First-principles data

[LDA] Rb2MoO2S2 in C2/c, (001) surface, 4.2 Å film (remark: doubtful: it includes the strain energy of another functional's geometry): surface formation energy = 0.21 J/m²
[r2SCAN] Ga3N2P in C2, No. 5, (100) facet, 15.2 Å film: EA = 4.30 eV
[HSE06] Co4Al5Si in C2/m, No. 12, (010) facet, 4.0 Å film: mean density of states in a window of roughly ±0.2 eV centred on E_F = 0.547 states/eV per atom
[HSE06] TiTa2Nb5 in I4/mmm, No. 139, point defect Zr_Ti, 1 in 4: energy of substitution = 0.21 eV